First-principles data

| Crystal | Space group | Theory | Result |
|---|---|---|---|
| SrGa5 | #139 | DFT (r2SCAN) | calculated density 5.75 g/cm3 |
| YHfCu2 | #123 | DFT (r2SCAN) | bare Drude plasma energy 4.14 eV; smallest principal Drude plasma energy ħω_p 2.92 eV; first (lowest) plasmon energy 13.25 eV; solar absorptance at zero transmittance 46 %; visible light transmittance of a 10 nm film 35 %; width of the photon-energy range with hyperbolic dispersion 0.00 eV |